| Crystal | Case | Functional | Remark | Areal number density of film Al to electrode Pt contacts [per nm²] | Shortest Al(film)–Pt(electrode) distance [Å] | Mean contact distance between the film's aluminum and the electrode's platinum atoms [Å] |
|---|---|---|---|---|---|---|
| a shorted capacitor of wurtzite Al0.67Sc0.33N (0001) between Pt(111) electrodes | 8 cation planes thick, ordered alloy with zigzag chains of the rarer cation, fcc Pt strained to fit the film, abrupt single-domain model, with 1/3 N added for each outermost cation at its top interface, polarized toward the top interface, at the interface that the polarization points away from | r²SCAN+rVV10 | not checked against measurements | 21.7 | 3.03 | 3.05 |
| shorted capacitor of wurtzite Al0.67Sc0.33N (0001) on Pt(111) and under Ti-ended TiN(111) | 8 cation planes thick, ordered alloy with zigzag chains of the rarer cation, fcc Pt and rock-salt TiN strained to fit the film, abrupt single-domain model, polarized toward the top interface, at the interface that the polarization points away from | r²SCAN+rVV10 | not checked against measurements; the top electrode is strained by up to 5.6% | 21.7 | 3.01 | 3.05 |